| crystal | space group | theory | atomic volume [Å3/atom] |
|---|---|---|---|
| WMoS4 | Pm | optB88-vdW | 18.4 |